Simulation summary

rev-vdW-DF2 gives the band of the O-H stretch of weakly hydrogen-bonded OH bonded to Si (the lower in wavenumber of 2 such; one mode per cell) at the reacting site after the step La-O-H* + HfCl4 → La-O-HfCl3* + HCl (earlier: LaCp3 binds at O-H and loses Cp as CpH, then H2O replaces the grafted group's Cp with OH, releasing CpH (twice)) on α-cristobalite SiO$_{2}$(101) with a single-silanol density of 4.9 nm⁻² (1.6 nm² supercell) (remark: the product may have lower forms) a mean length of the stretching bonds of 0.980 Å.
PBEsol predicts that the band of the Si-O stretch of OH bonded to Si (mixed with the motion of the slab's own bonds; 4 modes per cell) on OH/H-terminated Si(100)-(2×1) (one of each per dimer, all OH on the same side of the dimer row) (1.2 nm² supercell) has a mean length of the stretching bonds of 1.677 Å.